crystal  symmetry  method  result
C8H20N2O10  P21/c  r2SCAN+rVV10 shifted to the HSE06 gap  refractive index at 589 nm (at 38° from a) 1.54; refractive index at 589 nm (along b) 1.56; refractive index at 589 nm (at 21° from c) 1.59
CaMg2Au  Cmcm  r2SCAN  states at the Fermi level 0.46 per eV per atom